Simulation summary

(Zn, Zr)-codoped w-GaN with Zn on 16.7% and Zr on 16.7% of cation sites, (0001) thin film, 0% epitaxial strain, one Ga32Zn8Zr8N48 SQS supercell, lowest unconstrained path found for ferroelectric switching of 48 f.u. / r2SCAN meta-GGA (remark: not checked against measurements) / switching barrier 83.9 meV per formula unit
FE-phase HfO2 (Pca21) with [Sr] = 6.25% of cation sites, compensating [V_O] = 3.12% of O sites and the dopants filling consecutive cation c-planes one by one, crossing pathway (O through the cation planes, via Pbcm), uniform ferroelectric switching in a Hf30Sr2O62 supercell at zero stress / DFT (PBEsol) (remark: not checked against measurements) / switching barrier 155.0 meV per formula unit / energy of the reversed state relative to the start, with the dopants left in place -0.1 meV per formula unit / spontaneous polarization (half the charge switched along c) 60.2 μC/cm²
wurtzite AlN:Mg,Zr (12.5 cation% Mg, 12.5 cation% Zr, substituted only in every second basal plane), stress-free Al36Mg6Zr6N48 supercell, coherent polarization reversal via the layered hexagonal structure / DFT-LDA (remark: not checked against measurements) / switching barrier 117.1 meV per formula unit / energy of the reversed state relative to the start, with the dopants left in place -0.1 meV per formula unit / spontaneous polarization (half the charge switched along c) 123.2 μC/cm²
wz-AlN with O impurities on 6.25% of anion lattice sites, compensated by vacancies on 2.08% of cation lattice sites, (0001) film at +1% biaxial strain, Al47N45O3 cell, uniform polarization reversal through the layered hexagonal structure / r2SCAN meta-GGA (remark: not checked against measurements) / switching barrier 336.7 meV per formula unit / energy of the reversed state relative to the start, with the dopants left in place 0.0 meV per formula unit
wurtzite ZnO with S on 8.33% of the anion sites, stress-free, Zn48O44S4 cell, lowest unconstrained path found for polarization reversal in 48 formula units / DFT (PBEsol) (remark: not checked against measurements) / switching barrier 60.0 meV per formula unit
wurtzite GaN with Mg on 25% of the cation sites and W on 8.33% of the cation sites, stress-free, one quasi-random Ga32Mg12W4N48 cell, uniform polarization reversal through the layered hexagonal structure / HSE06 on r2SCAN+rVV10 geometries (remark: not checked against measurements) / switching barrier 267.6 meV per formula unit
(Zn, Ge)-codoped w-GaN with Zn on 25% and Ge on 25% of cation sites, cell relaxed to zero stress, single Ga24Zn12Ge12N48 SQS, all units switched together via the layered hexagonal phase / r2SCAN meta-GGA (remark: not checked against measurements) / switching barrier 463.7 meV per formula unit / energy of the reversed state relative to the start, with the dopants left in place 9.3 meV per formula unit / spontaneous polarization (half the charge switched along c) 133.8 μC/cm²
polar orthorhombic (Pca21) Hf0.5Zr0.5O2 with Er on 6.25% of the cation sites and compensating vacancies on 1.56% of the O sites, (001) film at +2% biaxial strain, one quasi-random Hf15Zr15Er2O63 cell, lowest unconstrained path found for polarization reversal in 32 formula units / DFT-LDA (remark: not checked against measurements; the path passes a structure below both polar states; may be too low; its saddle is one of uniform reversal) / switching barrier 17.1 meV per formula unit